First-principles data

crystal & system & method & remark & result \\
\hline
a-InZnO (In:Zn = 5:1) & In atom (with a share of the trapped electrons; neighbours O at 2.17, 2.24, 2.25 and 2.26 Å; nearest metal In at 2.86 Å; 1.8 Å from the defect) at an O vacancy with one H 2.1 Å away (charge -1; as H on metal; the missing O was bonded to 3 In; the metals nearest to the vacant site are In at 1.7 Å, In at 1.8 Å, In at 2.2 Å, In at 3.6 Å and In at 3.9 Å) & DFT (r2SCAN) & such values missed their lab check, which had only other elements; a learned potential made the glass; the structure isn't a minimum in HSE06; metals trap two of the electrons, and in HSE06 such forms are almost never as stable as charge +1; the sign means little, as η is near 1 & indium-115 quadrupolar coupling C_Q 190 MHz; quadrupolar asymmetry parameter η_Q 0.93 \\
a-InZnO (In:Zn = 1:1) & In atom (bonded to 5 O; 2.56 Å from the defect) at interstitial H (charge +1; as a hydroxyl; nearest metals Zn at 2.5 Å, Zn at 2.5 Å, In at 2.6 Å, Zn at 2.9 Å and Zn at 2.9 Å) & DFT (r2SCAN) & such values missed their lab check, which had only other elements; a learned potential made the glass; the sign means little, as η is near 1 & indium-115 quadrupolar coupling C_Q -238 MHz; quadrupolar asymmetry parameter η_Q 0.92 \\
non-crystalline In–Ga–Zn oxide with [In]:[Ga]:[Zn] = 2:1:2 & In atom (bonded to 6 O; 3.02 Å from the defect) at interstitial H (charge -1; as H on metal; nearest metals Ga at 1.7 Å, In at 1.8 Å, Zn at 3.0 Å, In at 3.0 Å and Zn at 3.1 Å) & DFT (r2SCAN) & such values missed their lab check, which had only other elements; a learned potential made the glass; usually not the lowest form at this charge; includes a lasting rearrangement of the glass & indium-115 quadrupolar coupling C_Q -199 MHz; quadrupolar asymmetry parameter η_Q 0.40 \\
a-InZnO (In:Zn = 1:2) & In atom (bonded to 6 O at 2.08 to 2.33 Å), sample 7, generated by quenching, no defect introduced & LAK on r²SCAN geometries & such values missed their lab check, which had only other elements; a learned potential made the glass & indium-115 quadrupolar coupling C_Q 272 MHz \\
non-crystalline In–Ga–Zn oxide with [In]:[Ga]:[Zn] = 2:3:1 & In atom (bonded to 6 O; 3.66 Å from the defect) at an O vacancy holding one H (charge -1; as H on metal; the missing O was bonded to 2 In, 1 Ga and 1 Zn; nearest metals In at 1.7 Å, Zn at 2.2 Å, Ga at 2.3 Å, In at 3.1 Å and Ga at 3.4 Å) & HSE06 on r²SCAN geometries & such values missed their lab check, which had only other elements; a learned potential made the glass; it may ionize in a larger cell; metals trap two of the electrons, and in HSE06 such forms are almost never as stable as charge +1; the sign means little, as η is near 1 & indium-115 quadrupolar coupling C_Q -133 MHz \\
a-InGaO (In:Ga = 1:2) & In atom (bonded to 5 O; 3.91 Å from the defect) at an O vacancy (charge +2; the missing O was bonded to 2 In and 2 Ga; nearest metals Ga at 2.3 Å, In at 2.4 Å, Ga at 2.4 Å, In at 2.4 Å and Ga at 3.3 Å) & LAK on r²SCAN geometries & such values missed their lab check, which had only other elements; a learned potential made the glass & indium-115 quadrupolar coupling C_Q -231 MHz \\
amorphous In2O3 & In atom (bonded to 6 O; 3.83 Å from the defect) at interstitial H (charge -1; as a hydroxyl; nearest metals In at 2.7 Å, In at 2.8 Å, In at 2.9 Å, In at 3.2 Å and In at 3.7 Å) & DFT (r2SCAN) & such values missed their lab check, which had only other elements; a learned potential made the glass; metals trap two of the electrons, and in HSE06 such forms are almost never as stable as charge +1; the sign means little, as η is near 1 & indium-115 quadrupolar coupling C_Q 239 MHz; quadrupolar asymmetry parameter η_Q 0.96 \\
a-InGaO (In:Ga = 2:1) & In atom (bonded to 6 O; 2.15 Å from the defect) at an O vacancy (charge +2; the missing O was bonded to 4 In; nearest metals In at 2.1 Å, In at 2.2 Å, In at 2.4 Å, In at 2.7 Å and In at 3.2 Å) & HSE06 on r²SCAN geometries & such values missed their lab check, which had only other elements; a learned potential made the glass & indium-115 quadrupolar coupling C_Q -298 MHz \\
non-crystalline In–Ga–Zn oxide with [In]:[Ga]:[Zn] = 4:1:1 & In atom (bonded to 5 O at 2.05 to 2.19 Å) (the lower in coupling of 2 such), sample 5, generated by quenching, no defect introduced & LAK on r²SCAN geometries & such values missed their lab check, which had only other elements; a learned potential made the glass; the sign means little, as η is near 1 & indium-115 quadrupolar coupling C_Q -169 MHz \\
non-crystalline In–Ga–Zn oxide with [In]:[Ga]:[Zn] = 1:2:1 & In atom (with a share of the trapped electrons; neighbours O at 2.12 and 2.40 Å; nearest metal Zn at 3.06 Å; 2.96 Å from the defect) at interstitial H (charge -1; as a hydroxyl; nearest metals Ga at 2.4 Å, Zn at 2.6 Å, In at 3.0 Å, Ga at 3.1 Å and Ga at 3.5 Å) & LAK on r²SCAN geometries & such values missed their lab check, which had only other elements; a learned potential made the glass; it may ionize in a larger cell; metals trap two of the electrons, and in HSE06 such forms are almost never as stable as charge +1 & indium-115 quadrupolar coupling C_Q -397 MHz; quadrupolar asymmetry parameter η_Q 0.54 \\
a-InZnO (In:Zn = 2:1) & In atom (neighbours O at 2.07, 2.07, 2.12 and 2.17 Å; H at 1.88 Å; nearest metal In at 3.14 Å; 1.88 Å from the defect) at an O vacancy holding one H (charge +1; as H on metal; the missing O was bonded to 3 In; nearest metals In at 2.1 Å, In at 2.2 Å, In at 2.5 Å, Zn at 3.1 Å and Zn at 3.1 Å) & HSE06 on r²SCAN geometries & such values missed their lab check, which had only other elements; a learned potential made the glass & indium-115 quadrupolar coupling C_Q 179 MHz; quadrupolar asymmetry parameter η_Q 0.16 \\
non-crystalline In–Ga–Zn oxide with [In]:[Ga]:[Zn] = 3:2:1 & In atom (bonded to 5 O; 3.50 Å from the defect) at an O vacancy (charge +2; the missing O was bonded to 1 In and 2 Ga; nearest metals Ga at 1.7 Å, In at 2.3 Å, Ga at 2.9 Å, Ga at 3.0 Å and In at 3.5 Å) & DFT (r2SCAN) & such values missed their lab check, which had only other elements; a learned potential made the glass & indium-115 quadrupolar coupling C_Q -87 MHz; quadrupolar asymmetry parameter η_Q 0.60 \\
non-crystalline In–Ga–Zn oxide with [In]:[Ga]:[Zn] = 3:1:2 & In atom (bonded to 6 O; to 5 O without the defect; 3.98 Å from the defect) at an O vacancy holding two H (charge +2; as one H on metal and a hydroxyl; the missing O was bonded to 4 In; nearest metals In at 2.1 Å, In at 2.3 Å, In at 2.3 Å, In at 2.6 Å and Ga at 3.5 Å) & HSE06 on r²SCAN geometries & such values missed their lab check, which had only other elements; a learned potential made the glass & indium-115 quadrupolar coupling C_Q 134 MHz \\
a-InGaO (In:Ga = 1:1) & In atom (bonded to 4 O; 3.32 Å from the defect) at an O vacancy with one H 2.1 Å away (charge -1; as H on metal; the missing O was bonded to 1 In and 2 Ga; the metals nearest to the vacant site are Ga at 1.4 Å, In at 1.7 Å, Ga at 2.5 Å, Ga at 3.4 Å and Ga at 3.4 Å) & DFT (r2SCAN) & such values missed their lab check, which had only other elements; a learned potential made the glass; the structure isn't a minimum in HSE06; metals trap two of the electrons, and in HSE06 such forms are almost never as stable as charge +1 & indium-115 quadrupolar coupling C_Q -351 MHz; quadrupolar asymmetry parameter η_Q 0.45 \\
non-crystalline In–Ga–Zn oxide with [In]:[Ga]:[Zn] = 2:1:3 & In atom (bonded to 6 O at 2.12 to 2.33 Å), sample 7, generated by quenching, no defect introduced & LAK on r²SCAN geometries & such values missed their lab check, which had only other elements; a learned potential made the glass & indium-115 quadrupolar coupling C_Q -192 MHz \\
amorphous In-Ga-Zn oxide (In:Ga:Zn = 5:1:3) & In atom (bonded to 5 O; 3.73 Å from the defect) at an O vacancy holding one H (charge -1; as H on metal; the missing O was bonded to 2 In and 2 Zn; nearest metals In at 1.7 Å, In at 2.0 Å, Zn at 2.3 Å, Zn at 2.9 Å and Ga at 3.6 Å) & LAK on r²SCAN geometries & such values missed their lab check, which had only other elements; a learned potential made the glass; it may ionize in a larger cell; metals trap two of the electrons, and in HSE06 such forms are almost never as stable as charge +1 & indium-115 quadrupolar coupling C_Q 150 MHz \\